HSE06 ΔSCF on r2SCAN+rVV10 geometries run on bare monoclinic-phase HfO₂ (001) substrate, Ge atom (in GeH3; bonded to 3 H, and to O of the surface) of reacted GeH4 (split into GeH3 (on O) and H (on Hf)), adsorbate coverage of 0.95 per nm² (remark: its lab check passed, but had no case like this; the surface is metastable, as it has a lower form; a 3p hole stands in for the 3d one; other products may be lower) finished: Ge 3d5/2 BE (vs. E_vac of the adsorbate-free surface, one-point calibration to experiment) = 36.67 eV
rev-vdW-DF2//r2SCAN+rVV10 run on clean Al-adatom-reconstructed AlN(0001)-2×2, neutral Sb atom on N's site, cell area 1.00 nm² (remark: r2SCAN+rVV10 missed its lab check; includes a rearrangement of the surface) finished: segregation energy from the sixth atomic layer to the second atomic layer (negative if favourable) = -7.93 eV, segregation energy from the sixth atomic layer to the fourth atomic layer (negative if favourable) = -1.07 eV
LAK on r2SCAN geometries run on a-InGaZnO (In:Ga:Zn = 3:1:1), Ga atom (bonded to 4 O; 3.82 Å from the defect) at an O vacancy (charge 0; the missing O was bonded to 3 In; nearest metals In at 1.7 Å, In at 1.9 Å, In at 2.0 Å, In at 3.6 Å and Zn at 3.7 Å) (remark: such values missed their lab check; a learned potential made the glass) finished: ⁷¹Ga quadrupole coupling C_Q (eQV_zz/h) = 21.1 MHz
RPBE on PBEsol geometries run on W (space group Im-3m), Ar on W's site at the 1/2⟨111⟩ edge dislocation, Burgers vector 1/2⟨111⟩, line along ⟨112⟩, glide plane (110), one defect per 7.7 Å of line (remark: the same calculation in r2SCAN missed its lab check) finished: dislocation binding energy E_b (E_b > 0 means attraction) = 2.92 eV